monoclinic Br₆K₂SnTl₂ (C2/m, #12) by r2SCAN+rVV10 → energy above the ground-state hull 42 meV per atom, cohesive energy Ec 2.98 eV atom⁻¹, mass density 4.46 g/cm^3, formation enthalpy with spin-orbit coupling -1.227 eV atom⁻¹
C18H18N4O6 (P1) by HSE06 → calculated lowest direct bandgap 2.50 eV, calculated Eg (with SOC) 2.50 eV
AgScSnS3 (Pnma) by r²SCAN → EFG Vzz (Ag) -14.8 ×10²¹ V/m², quadrupole asymmetry parameter for silver 0.12, EFG Vzz (Sc) -2.96 ×10²¹ V/m², quadrupole asymmetry parameter for scandium 0.84, abs(CQ) for Sc 15.7 MHz, highest NQR transition frequency for Sc 3.12 MHz
hexagonal AgYZn (P6₃/mmc, #194) by r²SCAN → NN Ag–Zn separation 2.63 angstrom, NN Y–Ag separation 3.16 angstrom